First-principles data

Task: estimate the RPBE ΔSCF on r²SCAN+rVV10 geometries result for a surface Ni atom (bonded to 3 Si, and to Si of the adsorbate; 0.1 Å below the adsorbate-free surface's top heavy atom) beside intact adsorbed SiH2 on bare NiSi(010), in the setting Pnma, whose b is the shortest axis (coverage 0.89 per nm²) (remark: its lab check passed, but had no case like this; the thin slab distorts; the surface is metastable, as it has a lower form; at best metastable, as a reacted form is lower; a bond of the surface opens).
Answer: Ni 2p3/2 CLS relative to the substrate component -0.66 eV